formula & symmetry & system & theory & remark & surface energy per unit area [J m⁻²] & lab value \\
\hline
Al5Ni4Ta & P4/mmm & (110) slab, 4.0 Å film & hybrid DFT (HSE06) & doubtful: it includes the strain energy of another functional's geometry & 1.87 & - \\
AlBAs2 & R3m & (11-20) slab, 5.5 Å film & HISS & doubtful: it includes the strain energy of another functional's geometry & 0.86 & - \\
Bi2La3Te & Immm & (100) slab, 9.2 Å film & optPBE-vdW & doubtful: it includes the strain energy of another functional's geometry & 0.94 & - \\
In2Ag13 & P-1 & (100) slab, 9.9 Å film & DFT (r2SCAN) & - & 1.02 & - \\
Y2LaMg5 & I4/mmm & (100) slab, 10.6 Å film & DFT-PBEsol & - & 0.99 & - \\
Zn5Pd4Hf & P4/mmm & (110) slab, 8.7 Å film & HSE12 & doubtful: it includes the strain energy of another functional's geometry & 1.38 & - \\
Al2PAs & Pca2_1 & (100) slab, 13.6 Å film & sX-LDA & doubtful: it includes the strain energy of another functional's geometry & 0.79 & - \\
Ba6Mg2In & Fmmm & (110) surface, 11.2 Å film & DFT (r2SCAN) & - & 0.41 & - \\
LaAl3O6 & C2/c & (001) surface, 10.9 Å film & DFT (r2SCAN) & - & 1.71 & - \\
SnGa2Au2Sr & P-3m1 & (11-20) slab, 9.0 Å film & hybrid DFT (HSE06) & doubtful: it includes the strain energy of another functional's geometry & 0.61 & - \\
niobium metal & Fd-3m & (111) slab, 15.4 Å film & HSEsol & doubtful: it includes the strain energy of another functional's geometry & 2.73 & Nb (Im-3m): mean surface energy 2.21 J/m² (at melting point, in vacuum, zero creep) \\
Al3AsSb2 & I-4m2 & (100) slab, 10.6 Å film & HISS & doubtful: it includes the strain energy of another functional's geometry & 0.72 & - \\